- La<sub>2</sub>Mn<sub>2</sub>O<sub>3</sub>Se<sub>2</sub> (I4/mmm), spin-polarized, FM: PBEsol mean atomic volume 16.9 Å³/atom
- Hf<sub>3</sub>SiO<sub>8</sub> (P2/m), 3 GPa: PBE mean atomic volume 11.4 Å³/atom